Calculated properties

- Cl at the Σ19 (331) symmetric tilt grain boundary about [1-10] in fcc Cu, sitting substitutionally on Cu positions, solute excess counted as 3.59 solute atoms per nm²: PBEsol + Landauer transport (remark: the same calculation in r2SCAN missed its lab check on pure metals' clean boundaries; the solute changed the boundary's structure; may not be converged) specific resistance added to the clean boundary's 0.286 fΩ m², specific resistance 0.538 fΩ m², mean electron reflection probability 38.4 %, Landauer conductance per area 0.7134 ×10¹⁵ S/m²
- MnP-type NiSi (101) twin boundary with Mn in place of Si, segregant areal density 0.99 nm^-2: LDA + Landauer transport (remark: the same calculation in r2SCAN missed its lab check on pure metals' clean boundaries; a lower structure may exist; what a magnetic solute adds depends strongly on the functional; may not be converged) specific resistance added to the clean boundary's 0.44 fΩ m², specific resistance 2.02 fΩ m², mean electron reflection probability 56.1 %, Landauer conductance per area 0.2784 ×10¹⁵ S/m²
- Zn at the (20-21)[1-210] symmetric tilt boundary in hexagonal close-packed Ru, sitting substitutionally on Ru positions, solute excess counted as 4.18 solute atoms per nm²: r2SCAN + Landauer transport (remark: this method missed its lab check on pure metals' clean boundaries; may not be converged) specific resistance added to the clean boundary's 0.229 fΩ m², specific resistance 0.695 fΩ m², mean electron reflection probability 51.1 %, Landauer conductance per area 0.7348 ×10¹⁵ S/m²
- N at the Σ9 (114)[1-10] symmetric tilt grain boundary in fcc Ir, interstitial, 0.8 solute atoms per nm²: r2SCAN + Landauer transport (remark: this method missed its lab check on pure metals' clean boundaries; a lower structure may exist; may not be converged) specific resistance added to the clean boundary's 0.001 fΩ m², specific resistance 0.551 fΩ m², mean electron reflection probability 53.0 %, Landauer conductance per area 0.9613 ×10¹⁵ S/m²
- F at the Σ3 symmetric tilt GB (coherent twin, plane (112), axis [1-10]) in bcc W, sitting substitutionally on W positions, solute excess counted as 8.13 solute atoms per nm²: PBEsol + SOC + Landauer transport (remark: the same calculation in r2SCAN missed its lab check on pure metals' clean boundaries; the solute changed the boundary's structure; may not be converged) specific resistance added to the clean boundary's 1.17 fΩ m², specific resistance 2.36 fΩ m², mean electron reflection probability 64.8 %, Landauer conductance per area 0.2747 ×10¹⁵ S/m²
- Mn substituting for Ni at the Σ7 (321)[-111] symmetric tilt grain boundary in CsCl-type NiAl, 3.26 solute atoms per nm²: r2SCAN + Landauer transport (remark: this method missed its lab check on pure metals' clean boundaries; the functionals differ widely on the added resistance; what a magnetic solute adds depends strongly on the functional; may not be converged) specific resistance added to the clean boundary's 0.059 fΩ m², specific resistance 0.798 fΩ m², mean electron reflection probability 45.5 %, Landauer conductance per area 0.5702 ×10¹⁵ S/m²
- Σ3 (111) symmetric tilt grain boundary about the [1-10] axis in CsCl-type RuAl, with Sn substituting for Ru, segregant areal density 1.62 nm^-2: PBEsol + Landauer transport (remark: the same calculation in r2SCAN missed its lab check on pure metals' clean boundaries; the solute hardly binds there; the solute's site lies off the boundary plane; may not be converged) specific resistance added to the clean boundary's 0.19 fΩ m², specific resistance 1.68 fΩ m², mean electron reflection probability 70.0 %, Landauer conductance per area 0.4157 ×10¹⁵ S/m²
- nickel at the Σ3 (111) coherent twin boundary with a [1-10] tilt axis in fcc aluminum, sitting substitutionally on Al positions, solute excess counted as 7.24 solute atoms per nm²: PBEsol + Landauer transport (remark: the same calculation in r2SCAN missed its lab check on pure metals' clean boundaries; the solute hardly binds there; the solute's site lies off the boundary plane; may not be converged) specific resistance added to the clean boundary's 0.312 fΩ m², specific resistance 0.444 fΩ m², mean electron reflection probability 39.5 %, Landauer conductance per area 0.8894 ×10¹⁵ S/m²
- Ni substituting for Si at the (113) twin boundary in C54 TiSi2, 2.79 solute atoms per nm², with a the shortest axis and c the longest: PBEsol + Landauer transport (remark: the same calculation in r2SCAN missed its lab check on pure metals' clean boundaries; the solute changed the boundary's structure; may not be converged) specific resistance added to the clean boundary's -0.080 fΩ m², specific resistance 1.58 fΩ m², mean electron reflection probability 48.6 %, Landauer conductance per area 0.3084 ×10¹⁵ S/m²
- Mn_Co at the Σ3 (112)[1-10] STGB in fluorite-type CoSi$_2$, segregant areal density 2.89 nm^-2: r2SCAN + Landauer transport (remark: this method missed its lab check on pure metals' clean boundaries; the solute changed the boundary's structure; what a magnetic solute adds depends strongly on the functional; may not be converged) specific resistance added to the clean boundary's 0.43 fΩ m², specific resistance 2.14 fΩ m², mean electron reflection probability 63.5 %, Landauer conductance per area 0.2964 ×10¹⁵ S/m²
- θ-CuAl$_2$ (112)[1-10] STGB containing Ni substituted for Al, segregant areal density 1.21 nm^-2: r2SCAN + Landauer transport (remark: this method missed its lab check on pure metals' clean boundaries; may include another fault beside the boundary; a lower structure may exist; may not be converged) specific resistance added to the clean boundary's 0.106 fΩ m², specific resistance 0.694 fΩ m², mean electron reflection probability 40.8 %, Landauer conductance per area 0.5884 ×10¹⁵ S/m²
- Mn in the Σ11 (332) symmetric grain boundary with a [1-10] tilt axis in bcc Mo, sitting substitutionally on Mo positions, solute excess counted as 4.3 solute atoms per nm²: PBEsol + Landauer transport (remark: the same calculation in r2SCAN missed its lab check on pure metals' clean boundaries; what a magnetic solute adds depends strongly on the functional; the functionals differ on the solute's moment; may not be converged; its magnetic state is unsure) specific resistance added to the clean boundary's -0.081 fΩ m², specific resistance 0.804 fΩ m², mean electron reflection probability 50.0 %, Landauer conductance per area 0.6222 ×10¹⁵ S/m²